Computed values

With HSE06 hybrid DFT, we obtain for Li2Y2PaSe6 (C2/m) a computed least direct gap of 1.80 eV.

With r2SCAN meta-GGA, we obtain for NaNd(SO4)2·H2O (P3121) a quadrupole coupling size (H) of 0.288 MHz, a highest NQR line (H) of 0.224 MHz, a field gradient Vzz (S) of -0.29 ×10²¹ V/m², a field gradient's asymmetry (S) of 0.89, a quadrupole coupling size (S) of 0.489 MHz and a highest NQR line (S) of 0.275 MHz.

Calculations on CuBiGe₂S₆ (C2/c) with r2SCAN meta-GGA yield a mean Bader charge (Bi) of 1.43 e, a mean Bader charge (Cu) of 0.57 e, a mean Bader charge (Ge) of 1.40 e and a mean Bader charge (S) of -0.80 e.

With r2SCAN meta-GGA, we obtain for MgCuAcSe₃ (P2₁/m) a field gradient Vzz (Cu) of 1.42 ×10²¹ V/m², a field gradient's asymmetry (Cu) of 0.51, a quadrupole coupling size (Cu) of 7.58 MHz, a highest NQR line (Cu) of 3.95 MHz, a field gradient Vzz (Mg) of -0.67 ×10²¹ V/m² and a field gradient's asymmetry (Mg) of 0.34.